DFT results

We ran HSE06 on r²SCAN geometries on an O atom (bonded to 2 Ga and 1 Zn at 1.82 to 1.93 Å) in amorphous Ga-Zn oxide (Ga:Zn = 5:1) (defect-free, quenched sample 3) (remark: such values missed their lab check; a learned potential made the glass) and found that its ¹⁷O quadrupole coupling C_Q (eQV_zz/h) is 5.60 MHz. When an O atom (bonded to 1 In and 2 Ga at 1.86 to 2.27 Å) in amorphous 3:2:1 indium-gallium-zinc oxide (pristine, quenched model 8) is calculated with r2SCAN (remark: such values missed their lab check; a learned potential made the glass), the ¹⁷O quadrupole coupling C_Q (eQV_zz/h) is 5.34 MHz and the η (EFG) is 0.57. When an O atom (bonded to 1 In and 2 Ga at 1.82 to 2.21 Å) (the highest in coupling of 3 such) in amorphous indium gallium oxide with an atomic In:Ga ratio of 1:5 (pristine, quenched model 6) is calculated with r2SCAN (remark: such values missed their lab check; a learned potential made the glass), the ¹⁷O quadrupole coupling C_Q (eQV_zz/h) is 6.06 MHz and the η (EFG) is 0.47. We ran HSE06 on r²SCAN geometries on an O atom (bonded to 2 In and 1 Ga; 3.91 Å from the defect) at interstitial H (charge +1; as a hydroxyl; nearest metals In at 2.7 Å, Zn at 2.9 Å, In at 3.0 Å, Zn at 3.0 Å and In at 3.0 Å) in amorphous In-Ga-Zn oxide (In:Ga:Zn = 2:2:1) (remark: such values missed their lab check; a learned potential made the glass; includes a lasting rearrangement of the glass) and found that its ¹⁷O quadrupole coupling C_Q (eQV_zz/h) is 5.93 MHz. When an O atom (neighbours Zn at 1.92 Å (which has 4 O), Zn at 2.02 Å (4 O), Zn at 2.05 Å (3 O), In at 2.23 Å (5 O); 2.67 Å from the defect) at interstitial H (charge -1; as H on metal; nearest metals Zn at 1.7 Å, In at 2.1 Å, In at 3.0 Å, Zn at 3.3 Å and In at 3.9 Å) in amorphous indium zinc oxide with an atomic In:Zn ratio of 2:1 is calculated with r2SCAN (remark: such values missed their lab check; a learned potential made the glass; usually not the lowest form at this charge), the ¹⁷O quadrupole coupling C_Q (eQV_zz/h) is -1.37 MHz and the η (EFG) is 0.41. We ran HSE06 on r²SCAN geometries on an O atom (bonded to 3 In and 1 Zn; 3.24 Å from the defect) at an O vacancy (charge +2; the missing O was bonded to 2 In and 2 Zn; nearest metals Zn at 2.2 Å, In at 2.2 Å, Zn at 2.6 Å, In at 2.6 Å and Ga at 3.3 Å) in amorphous In-Ga-Zn oxide (In:Ga:Zn = 5:1:6) (remark: such values missed their lab check; a learned potential made the glass) and found that its ¹⁷O quadrupole coupling C_Q (eQV_zz/h) is 3.87 MHz. We ran HSE06 on r²SCAN geometries on an O atom (bonded to 1 In and 2 Ga; to 2 In and 2 Ga without the defect; 3.76 Å from the defect) at an O vacancy (charge +2; the missing O was bonded to 1 In and 2 Ga; nearest metals In at 2.0 Å, Ga at 2.3 Å, Ga at 2.5 Å, Ga at 3.5 Å and Ga at 3.7 Å) in amorphous 2:3:1 indium-gallium-zinc oxide (remark: such values missed their lab check; a learned potential made the glass; includes a lasting rearrangement of the glass) and found that its ¹⁷O quadrupole coupling C_Q (eQV_zz/h) is 4.49 MHz. When an O atom (bonded to 2 In and 2 Zn; 3.82 Å from the defect) at an O vacancy with one H 2.0 Å away (charge -1; as H on metal; the missing O was bonded to 3 In and 1 Zn; the metals nearest to the vacant site are Zn at 1.5 Å, In at 2.0 Å, In at 2.3 Å, In at 2.8 Å and In at 3.0 Å) in amorphous indium zinc oxide with an atomic In:Zn ratio of 1:1 is calculated with r2SCAN (remark: such values missed their lab check; a learned potential made the glass; it may ionize in a larger cell; metals trap two of the electrons, and in HSE06 such forms are almost never as stable as charge +1), the ¹⁷O quadrupole coupling C_Q (eQV_zz/h) is -3.47 MHz and the η (EFG) is 0.48. We ran LAK on r²SCAN geometries on an O atom (bonded to 3 Ga; 2.65 Å from the defect) at an O vacancy with one H 3.0 Å away (charge -1; as H on metal; the missing O was bonded to 3 Ga; the metals nearest to the vacant site are Ga at 1.0 Å, Ga at 1.8 Å, Ga at 2.5 Å, Ga at 3.0 Å and Ga at 3.2 Å) in amorphous form of Ga₂O₃ (remark: such values missed their lab check; a learned potential made the glass; metals trap two of the electrons; includes a lasting rearrangement of the glass) and found that its ¹⁷O quadrupole coupling C_Q (eQV_zz/h) is 3.48 MHz. When an O atom (neighbours Ga at 1.85 Å (which has 4 O), Zn at 1.87 Å (3 O), Zn at 1.96 Å (4 O); 2.86 Å from the defect) at an O vacancy holding one H (charge +1; as H on metal; the missing O was bonded to 2 Ga and 1 Zn; nearest metals Ga at 2.1 Å, Zn at 2.4 Å, Ga at 2.5 Å, Ga at 2.6 Å and Zn at 3.2 Å) in amorphous gallium zinc oxide with an atomic Ga:Zn ratio of 2:1 is calculated with HSE06 on r²SCAN geometries (remark: such values missed their lab check; a learned potential made the glass), the ¹⁷O quadrupole coupling C_Q (eQV_zz/h) is 6.07 MHz and the η (EFG) is 0.37. We ran r2SCAN on an O atom (bonded to 1 In, 2 Ga and 1 Zn; to 1 In and 2 Ga without the defect; 2.65 Å from the defect) at an O vacancy with one H 2.6 Å away (charge -1; as H on metal; the missing O was bonded to 1 In and 2 Ga; the metals nearest to the vacant site are Ga at 1.4 Å, In at 1.9 Å, Ga at 2.1 Å, Zn at 3.1 Å and Ga at 3.4 Å) in amorphous 1:4:1 indium-gallium-zinc oxide (remark: such values missed their lab check; a learned potential made the glass; metals trap two of the electrons, and in HSE06 such forms are almost never as stable as charge +1) and found that its ¹⁷O quadrupole coupling C_Q (eQV_zz/h) is -1.69 MHz and its η (EFG) is 0.41. We ran HSE06 on r²SCAN geometries on an O atom (bonded to 3 In; 2.54 Å from the defect) at an O vacancy holding two H (charge +2; as one H on metal and a hydroxyl; the missing O was bonded to 3 In; nearest metals In at 1.9 Å, In at 2.2 Å, In at 2.7 Å, In at 3.1 Å and In at 3.3 Å) in amorphous indium zinc oxide with an atomic In:Zn ratio of 5:1 (remark: such values missed their lab check; a learned potential made the glass) and found that its ¹⁷O quadrupole coupling C_Q (eQV_zz/h) is 3.26 MHz. We ran LAK on r²SCAN geometries on an O atom (bonded to 2 Ga and 1 Zn; 3.54 Å from the defect) at interstitial H (charge +1; as a hydroxyl; nearest metals Ga at 2.4 Å, Ga at 2.5 Å, Ga at 2.6 Å, Zn at 2.9 Å and Zn at 3.1 Å) in amorphous gallium zinc oxide with an atomic Ga:Zn ratio of 1:1 (remark: such values missed their lab check; a learned potential made the glass; includes a lasting rearrangement of the glass) and found that its ¹⁷O quadrupole coupling C_Q (eQV_zz/h) is 4.81 MHz. When an O atom (bonded to 2 In and 1 Ga; 3.19 Å from the defect) at an O vacancy holding two H (charge 0; as two H on metals; the missing O was bonded to 2 In and 2 Ga; nearest metals Ga at 1.8 Å, In at 2.3 Å, Ga at 2.5 Å, In at 2.6 Å and Ga at 3.5 Å) in amorphous In-Ga oxide (In:Ga = 3:1) is calculated with r2SCAN (remark: such values missed their lab check; a learned potential made the glass), the ¹⁷O quadrupole coupling C_Q (eQV_zz/h) is 6.50 MHz and the η (EFG) is 0.47. We ran HSE06 on r²SCAN geometries on an O atom (bonded to 3 In and 1 Ga; 3.36 Å from the defect) at an O vacancy holding one H (charge -1; as H on metal; the missing O was bonded to 2 In and 1 Ga; nearest metals Ga at 1.6 Å, In at 1.6 Å, In at 2.8 Å, Ga at 3.2 Å and Zn at 3.5 Å) in amorphous 2:1:2 indium-gallium-zinc oxide (remark: such values missed their lab check; a learned potential made the glass; it may ionize in a larger cell; metals trap two of the electrons, and in HSE06 such forms are almost never as stable as charge +1) and found that its ¹⁷O quadrupole coupling C_Q (eQV_zz/h) is 3.28 MHz. When an O atom (bonded to 3 Ga; 2.45 Å from the defect) at an O vacancy (charge +2; the missing O was bonded to 1 In and 3 Ga; nearest metals In at 2.0 Å, Ga at 2.3 Å, Ga at 2.3 Å, Ga at 2.6 Å and Ga at 3.4 Å) in amorphous 1:2:1 indium-gallium-zinc oxide is calculated with HSE06 on r²SCAN geometries (remark: such values missed their lab check; a learned potential made the glass; includes a lasting rearrangement of the glass), the ¹⁷O quadrupole coupling C_Q (eQV_zz/h) is 5.85 MHz.